low-cristobalite SiO2(101) carrying 4.9 surface-bound Cl per nm², reaction Cl* + aniline → NHPh* + HCl, supercell area 1.63 nm², p_gas = 10 Pa by transition-state theory on ωB97M-V//r2SCAN+rVV10 (remark: r2SCAN+rVV10 missed its lab check on sticking probabilities) -> log10 of the net rate per site in s⁻¹, ignoring competing reactions (150 °C) -9.0, log10 of the net rate per site in s⁻¹, ignoring competing reactions (250 °C) -7.6, log10 of the net rate per site in s⁻¹, ignoring competing reactions (350 °C) -6.5, log10 of the net rate per site in s⁻¹, ignoring competing reactions (450 °C) -5.8
amorphous Si3N4 film surface with NH2 and NH site densities of 4.3 and 4.3 nm⁻², respectively, reaction N-H* + Ru(EtCp)2 → N-Ru(EtCp)* + EtCpH (Ru(EtCp)2 = bis(ethylcyclopentadienyl)ruthenium), supercell area 1.16 nm², p_gas = 10 Pa by transition-state theory on rev-vdW-DF2//r2SCAN+rVV10 (remark: this method missed its lab check on sticking probabilities; a higher saddle may lie on the way; a lower path may exist; crowded by its periodic images; its edge-sharing tetrahedra may be unusually reactive; one patch of a glass that a learned potential made; the slab has a lower form) -> log10 of the net rate per site in s⁻¹, ignoring competing reactions (150 °C) -20.1, log10 of the net rate per site in s⁻¹, ignoring competing reactions (250 °C) -16.5, log10 of the net rate per site in s⁻¹, ignoring competing reactions (350 °C) -14.1, log10 of the net rate per site in s⁻¹, ignoring competing reactions (450 °C) -12.3
clean Ru(0001), reaction [C5H6O2]H* + Hf(NMe2)4 → [C5H6O2]Hf(NMe2)3* + HNMe2 (Hf(NMe2)4 = tetrakis(dimethylamido)hafnium) at a full inhibitor layer of acetylacetone (enol) (bound by Hacac → C5H7O2* + ½ H2; 2.5 per nm²), supercell area 1.57 nm², p_gas = 10 Pa by transition-state theory on r2SCAN+rVV10 (remark: not checked against measurements; with estimated vibrations) -> log10 of the net rate per site in s⁻¹, ignoring competing reactions (150 °C) -3.6, log10 of the net rate per site in s⁻¹, ignoring competing reactions (250 °C) -4.2, log10 of the net rate per site in s⁻¹, ignoring competing reactions (350 °C) -4.6